Sn2MgAs2 (R-3m)
functional: r²SCAN
energy of formation: -0.26 eV per atom

LiSbBr6 (R-3)
functional: r2SCAN+rVV10
energy of formation: -0.74 eV per atom

AlW5C6 (R-3m)
functional: GGA-PBE
energy of formation: -0.02 eV per atom

MoFeO4 (P2/c)
functional: r2SCAN+U
energy of formation: -1.85 eV per atom
experimental value: MoFeO4 (phase not stated): formation enthalpy = -1075 kJ/mol (298 K)

PdBrCl (Pc)
functional: r2SCAN+rVV10
energy of formation: -0.55 eV per atom

SrKSb (Pnma)
functional: r2SCAN+rVV10
energy of formation: -0.98 eV per atom

UPtGe (R3m)
functional: r²SCAN
energy of formation: -0.68 eV per atom

ReMgO4 (C2/m)
functional: r²SCAN
energy of formation: -2.18 eV per atom

AlAsO3 (P6_322)
functional: r2SCAN+rVV10
energy of formation: -2.34 eV per atom

TlSbF6 (C2)
functional: r²SCAN
energy of formation: -2.45 eV per atom

Fe2Sr2N3 (C2/c)
functional: GGA-PBE
energy of formation: -0.58 eV per atom

NaYSe2 (R-3m)
functional: HSEsol
energy of formation: -1.94 eV per atom

Ta2CH2 (P-3m1)
functional: r²SCAN
energy of formation: -0.39 eV per atom

AuLuSi (P-6m2)
functional: r²SCAN
energy of formation: -0.82 eV per atom

AlBaSi (P2_13)
functional: GGA-PBE
energy of formation: -0.31 eV per atom

SnLu2Te4 (C2/m)
functional: r2SCAN+rVV10
energy of formation: -1.15 eV per atom